Simulation summary

When hexagonal AgCuGa2O4 (space group P-6m2) (-2.4% biaxial strain in the (0001) plane) is calculated with r²SCAN (remark: without LO-TO splitting), the top zone-centre optical mode is 753 cm⁻¹.
When orthorhombic CdPt2In (space group Pmm2) is calculated with PET-OMat-S (machine-learned potential) (remark: without LO-TO splitting), the top zone-centre optical mode is 164 cm⁻¹.
When tetragonal LaCoAs (space group I4_1md) (on the lattice of LaRhAs) is calculated with r²SCAN (remark: without LO-TO splitting), the top zone-centre optical mode is 230 cm⁻¹.
We ran PBEsol on orthorhombic HfZrO4 (space group Pmmn) (remark: without LO-TO splitting) and found that its top zone-centre optical mode is 656 cm⁻¹.
When tetragonal InGa3P2Sb2 (space group P-4m2) is calculated with PBEsol (remark: without LO-TO splitting), the top zone-centre optical mode is 319 cm⁻¹.
We ran LDA on Heusler TiRu2Sn (space group Fm-3m) (remark: without LO-TO splitting) and found that its top zone-centre optical mode is 231 cm⁻¹.
When monoclinic GaCl2I (space group C2/m) (at 4.5 GPa) is calculated with optPBE-vdW (remark: without LO-TO splitting), the top zone-centre optical mode is 401 cm⁻¹.
When hexagonal TaRuCo (space group P6_3/mmc) (+3% uniaxial strain along [0001]) is calculated with r²SCAN (remark: without LO-TO splitting), the top zone-centre optical mode is 260 cm⁻¹.
When Ba2OsBiO6 (space group R-3) (+1.5% uniaxial strain along [1-100], other dimensions held) is calculated with PBEsol (remark: not the ground state; without LO-TO splitting), the top zone-centre optical mode is 701 cm⁻¹.
When orthorhombic Al3NPAs (space group Imm2) (at 2.5 GPa) is calculated with PBEsol (remark: without LO-TO splitting), the top zone-centre optical mode is 517 cm⁻¹.
When trigonal SrCa2Te3 (space group P-3m1) is calculated with MACE-MPA-0+D3(BJ) (machine-learned potential) (remark: without LO-TO splitting), the top zone-centre optical mode is 212 cm⁻¹.
We ran PET-OMAD-S (machine-learned potential) on AlB2-type HfB2 (-3% uniaxial strain along [11-20]) (remark: without LO-TO splitting) and found that its top zone-centre optical mode is 836 cm⁻¹.